Task: estimate the rev-vdW-DF2//r²SCAN+rVV10 result for the ligand transfer F* + SnCl4 → Cl* + SnFCl3, which hands Cl to a top Al atom (originally bonded to 5 F) on α-AlF3(01-12) at the pentacoordinated surface site (1.92 nm² surface cell) (remark: r2SCAN+rVV10 missed its lab check on barriers; a higher saddle may lie on the way; no saddle was found; the ligand ends on another atom).
Answer: overall barrier (largest rise from any state to a later one, desorption included) 1.78 eV

Q: What does rev-vdW-DF2 give for near-surface diffusion of atomic H into the Al(111) slab (2.0 H/nm², most stable site at depth ≤ 2.15 Å → most stable site at 2.15–4.3 Å depth)?
A: The overall barrier (without zero-point energy) is 0.26 eV, the zero-point correction to the barrier is -0.01 eV and the rate prefactor (300 °C) is 8.3e+12 s⁻¹.

Task: estimate the r²SCAN+rVV10 result for the etch step *NiBr + *Br → NiBr2(g) (the Ni is an adatom, and takes Br from the terrace) on NiAl(110) with 1.1 Br per nm² on the terrace (0.92 nm² surface cell) (remark: not checked against measurements; the open-shell product is less sure).
Answer: overall barrier (largest rise from any state to a later one, desorption included) 2.76 eV

Task: estimate the r²SCAN+rVV10 result for the etch step *Hf + *OH + HF(g) → *Hf-F + H2O(g) (HF turning OH into H2O) on OH-covered m-HfO2(001) with 7.6 nm⁻² bridge-bonded OH (1.06 nm² surface cell) (remark: not checked against measurements; a better way to the gas may need less; the barrier may be largely the molecule's release from another site).
Answer: overall barrier (largest rise from any state to a later one, desorption included) 0.67 eV